Calculated properties

## Cu2SnBr6 (R-3, No. 148)
vdW-DF2 results
bulk modulus: 15 GPa

## Pt4Mg3In5 (P-43m, No. 215)
HSE06 hybrid DFT results
volume: 21.4 Å³/atom

## ordered Ba0.5Ca1.5Zn (P4mm, No. 99)
r2SCAN meta-GGA results
density of states within about 0.4 eV of the Fermi level: 0.821 states/eV per atom

## ordered Cd0.5Hg0.5Sn0.5Si0.5Bi2 (I-4, No. 82)
MS0 results
theoretical band gap: 0.00 eV